{"formula": "amorphous InGaZnO4 generated with a cooling rate of 3 K/ps", "case": "Zn atom (neighbours O at 1.90, 1.92, 2.02 and 2.41 Å; nearest metal In at 3.01 Å; 2.5 Å from the defect) at an O vacancy (charge +2; the missing O was bonded to 2 In and 1 Zn; nearest metals In at 2.2 Å, Zn at 2.5 Å, Ga at 2.9 Å, In at 3.4 Å and Zn at 3.5 Å)", "xc": "LAK ΔSCF on r2SCAN geometries", "remark": "not checked against measurements; a learned potential made the glass; without the cell's charged background, about 0.2 eV higher per unit of positive charge", "ΔEB(Zn 2p) with respect to the pristine-film Zn average [eV]": 0.79}
{"formula": "wurtzite ZnO", "sg": "P63mc", "case": "S on O's site next to interstitial Li, charge +1, atom: Zn with 3 O at 1.90 to 2.03 Å, 1 S at 2.27 Å and 1 Li at 2.45 Å, 2.3 Å from the defect", "xc": "HSE06 ΔSCF on r2SCAN geometries", "remark": "such values missed their lab check, which had only other elements", "Zn 2p BE shift vs. pristine crystal [eV]": 0.85}